Within rev-vdW-DF2, CF adsorbed on bare CoSi2(111), ending in a Si-Co-Si trilayer (coverage 0.91 per nm², intact) (remark: at best metastable, as a reacted form is lower in r2SCAN+rVV10; a bond of the surface opens) is found to have a shortest C_ads–Si_surf bond distance of 1.99 Å. CHCHCHCHCHC adspecies on the Si termination of tetragonal MoSi2(112) was studied in rev-vdW-DF2, where its smallest bond length between C of the adsorbate and Si of the surface equals 1.85 Å, its smallest bond length between C of the adsorbate and Mo of the surface equals 2.30 Å and its longest carbon-carbon bond length in the adsorbate equals 1.45 Å. Within rev-vdW-DF2, SiHN(C(CH3)(NCH(CH3)2))(CH(CH3)2) adsorbed on Ni/Si-terminated NiSi(010) (axes b < a < c) is found to have a smallest bond length between C of the adsorbate and Si of the surface of 2.03 Å, a smallest bond length between N of the adsorbate and Si of the surface of 1.75 Å, a smallest bond length between Si of the adsorbate and Ni of the surface of 2.25 Å, an intra-adsorbate C–C bond length of 1.53 Å, a longest C-N bond length in the adsorbate of 1.49 Å and a N–Si bond distance in the adsorbate of 1.73 Å.